{"formula": "GaInAs2 deformed to −2% strain", "xc": "golden rule with model ε(q) on k·p from HSE with spin-orbit coupling, exact exchange interpolated by composition", "log10 of the direct hole Auger coefficient C_p [cm⁶/s]": -27.69}
{"formula": "InAs deformed to −1.5% strain", "xc": "golden rule with model ε(q) on k·p from HSE with spin-orbit coupling, exact exchange interpolated by composition", "log10 of the direct hole Auger coefficient C_p [cm⁶/s]": -27.70}
{"formula": "Ga2In2As3P deformed to +1.6% strain", "xc": "VASP (HSE06, coarse mesh)", "log10 of the direct hole Auger coefficient C_p [cm⁶/s]": -28.53, "height of the lowest X or L conduction-band minimum [eV]": 0.519}